ωB97X-D3(BJ) gives the gas-phase reaction Hf(MeCp)2(CH3)2 + HOSiH2OSiH2OH → Hf(OSiH2OSiH2OH)(MeCp)2(CH3) + CH4 (path: direct proton transfer from the second OH; second reactant: a molecular model of a pair of neighbouring silanols; surface modeled: silica) a transition-state entropy at 298 K and 1 bar (relative to the separated reactants, singlet path, step 1 of 2) of -232.8 J/(mol K) and a zero-point contribution to the transition-state enthalpy (relative to the separated reactants, singlet path, step 1 of 2) of 6.0 kJ/mol.
ωB97X-D3(BJ) predicts that the gas-phase reaction Hf(CH3)2Cp2 + Si(CH3)(OSiH3)3 → Hf(CH3)3Cp + Si(OSiH3)3(cyclo[CHCHCHCHCH]) (second reactant: a molecular model of a methyl; surface modeled: a low-k organosilicate) has a transition-state entropy at 298 K and 1 bar (relative to the separated reactants, singlet path) of -217.6 J/(mol K) and a zero-point contribution to the transition-state enthalpy (relative to the separated reactants, singlet path) of 1.9 kJ/mol.
ωB97X-D3(BJ) gives the gas-phase insertion MoH2(EtCp)2 + SiH2 → MoH(EtCp)2(SiH3) a transition-state entropy at 298 K and 1 bar (relative to the separated reactants, singlet path, step 2 of 2) of -171.8 J/(mol K) and a zero-point contribution to the transition-state enthalpy (relative to the separated reactants, singlet path, step 2 of 2) of 11.4 kJ/mol.
ωB97X-D3(BJ) gives the gas-phase oxygen transfer IrH(PF3)3 + N2O → IrH(O)(PF3)3 + N2 a transition-state entropy at 298 K and 1 bar (relative to the separated reactants, triplet path, step 1 of 2) of -138.5 J/(mol K) and a zero-point contribution to the transition-state enthalpy (relative to the separated reactants, triplet path, step 1 of 2) of -3.3 kJ/mol.
ωB97X-D3(BJ) predicts that the gas-phase ligand exchange Ir(acac)(cod) + Al(CH3)2Cl → Ir(cod)Cl + Al(acac)(CH3)2 (acac: acetylacetonate, cod: 1,5-cyclooctadiene) has a transition-state entropy at 298 K and 1 bar (relative to the separated reactants, singlet path, step 2 of 2) of -209.1 J/(mol K) and a zero-point contribution to the transition-state enthalpy (relative to the separated reactants, singlet path, step 2 of 2) of 5.3 kJ/mol.
ωB97X-D3(BJ) predicts that the gas-phase ligand exchange Rh(hfac)(CO)2 + AlH(CH3)2 → RhH(CO)2 + Al(hfac)(CH3)2 (hfac: hexafluoroacetylacetonate) has a transition-state entropy at 298 K and 1 bar (relative to the separated reactants, singlet path, step 2 of 2) of -185.5 J/(mol K) and a zero-point contribution to the transition-state enthalpy (relative to the separated reactants, singlet path, step 2 of 2) of 7.3 kJ/mol.
ωB97X-D3(BJ) gives the gas-phase oxidative-addition pathway from IrCl₃ + N₂H₄ to Ir(NH₂)₂Cl₃ a transition-state entropy at 298 K and 1 bar (relative to the separated reactants, singlet path, step 2 of 2) of -188.0 J/(mol K) and a zero-point contribution to the transition-state enthalpy (relative to the separated reactants, singlet path, step 2 of 2) of 10.9 kJ/mol.
ωB97X-D3(BJ) gives the metathesis reaction ReF₆ + TiCl₄ → ReClF₅ + TiCl₃F in the gas phase a transition-state entropy at 298 K and 1 bar (relative to the separated reactants, doublet path, step 2 of 2) of -173.8 J/(mol K) and a zero-point contribution to the transition-state enthalpy (relative to the separated reactants, doublet path, step 2 of 2) of 7.3 kJ/mol.
ωB97X-D3(BJ) predicts that the gas-phase ligand exchange RhCl(CO)2 + GeH4 → RhH(CO)2 + GeH3Cl has a transition-state entropy at 298 K and 1 bar (relative to the separated reactants, singlet path, step 1 of 2) of -153.9 J/(mol K) and a zero-point contribution to the transition-state enthalpy (relative to the separated reactants, singlet path, step 1 of 2) of 6.2 kJ/mol.
ωB97X-D3(BJ) predicts that the gas-phase oxidative addition Rh(MeCp) + CH4 → RhH(MeCp)(CH3) has a transition-state entropy at 298 K and 1 bar (relative to the separated reactants, singlet path, step 2 of 2) of -146.4 J/(mol K) and a zero-point contribution to the transition-state enthalpy (relative to the separated reactants, singlet path, step 2 of 2) of -2.4 kJ/mol.
ωB97X-D3(BJ) gives the gas-phase reaction Hf(CH3)2Cp2 + HOSiH2OSiH2OH → Hf(OSiH2OSiH2OH)(CH3)2Cp + CpH (path: direct proton transfer from the second OH; second reactant: a molecular model of a pair of neighbouring silanols; surface modeled: silica) a transition-state entropy at 298 K and 1 bar (relative to the separated reactants, singlet path, step 1 of 2) of -224.3 J/(mol K) and a zero-point contribution to the transition-state enthalpy (relative to the separated reactants, singlet path, step 1 of 2) of -6.9 kJ/mol.
ωB97X-D3(BJ) gives the gas-phase oxidative-addition pathway from Ru(CH₂CHCHCH₂)(CO)₂ + CH₄ to RuH(CH₂CHCHCH₂)(CH₃)(CO)₂ a transition-state entropy at 298 K and 1 bar (relative to the separated reactants, singlet path, step 2 of 2) of -143.9 J/(mol K) and a zero-point contribution to the transition-state enthalpy (relative to the separated reactants, singlet path, step 2 of 2) of -0.3 kJ/mol.
ωB97X-D3(BJ) predicts that the gas-phase oxidative-addition pathway from RuCl₂(CO)₂ + HI to RuHCl₂I(CO)₂ has a transition-state entropy at 298 K and 1 bar (relative to the separated reactants, singlet path, step 1 of 2) of -133.9 J/(mol K) and a zero-point contribution to the transition-state enthalpy (relative to the separated reactants, singlet path, step 1 of 2) of 0.1 kJ/mol.